First-principles data

- baddeleyite-type HfO2, defect pair of silicon at the hafnium position and tin at the hafnium position, charge +1, spin 1/2, about C1 symmetry, nucleus: Hf with 7 O at 2.02 to 2.28 Å, 2.15 Å from the atom with the most spin: PBEsol on HSE06 geometries (remark: the isotropic part lacks core polarization) Hf-177 isotropic HFCC -10.7 MHz, ¹⁷⁷Hf anisotropic hyperfine parameter b (A∥ = a + 2b) 1.15 MHz